Computed values

Within HSE06, a normal Si–Si bond in the vicinity of the Si(110)-SiO2 interface (model no. 2) (site bonded to 1 O + 3 Si, 1.8 Å into Si from interface 2) (remark: one site in one model) is found to have a M_tot (spin) for charge state 0 of 0.00 μB and a shortest distance between Si atoms on opposite sides of the vacancy, charge state 0 of 2.32 Å.

Within HSE06, vacant N site near the junction of Si3N4 with the (001) surface of Si (3-coordinated site (all Si) in amorphous Si3N4, 3.3 Å away from interface 2) (remark: one site in one model) is found to have a M_tot (spin) for charge state -1 of 0.00 μB and a shortest distance between Si atoms on opposite sides of the vacancy, charge state -1 of 2.41 Å.

Mg on Ga's site with added H near the interface of amorphous Al2O3 on amorphous InGaZnO4 (2.3 Å into the amorphous InGaZnO4 from interface 1) was studied in HSE06 (remark: one site in one model), where its M_tot (spin) for charge state +1 equals 1 μB and its Hirshfeld spin moment of the O atom carrying the most spin, charge state +1 equals 0.49 μB.

Within HSE06, interstitial hydrogen near the interface between amorphous HfO2 and the underlying amorphous InGaZn4O7 (1.6 Å from interface 2 in a-InGaZn4O7, bonded to 1 O for q = +1 and to 1 Hf + 2 Zn for q = -1) (remark: one site in one model; its depth differs with its charge) is found to have a M_tot (spin) for charge state -1 of 0.00 μB, a shortest bond distance from the H atom, to a neighbouring Zn, charge state -1 of 1.751 Å and an IAO partial charge on H (charge state -1) of -0.48 e.